First-principles data

V2Cl3Br3 [#189], point defect Mg_V, sublattice concentration 1/6 by LDA (remark: doubtful: it includes the strain energy of another functional's geometry) -> ΔE_sub -1.09 eV
Ca8PdAu5 [#82], neutral point defect H_i, 28-atom host supercell, chemical potentials taken from the elemental phases by PET-OMAD-S (machine-learned potential) -> defect formation enthalpy ΔH_f -0.37 eV